First-principles data

## triclinic Sn$_2$GeSi$_9$ [P1], neutral Sn self-interstitial (Sn$_{i}$), 24-atom cell, from the pure elements
DFT-HSE06 results
remark: doubtful: it includes the strain energy of another functional's geometry
E$_f$: 4.26 eV